Simulation summary

DFT-PBE predicts that 2H-CuYO₂ [P6₃/mmc, #194] has a static dielectric constant of 11.3.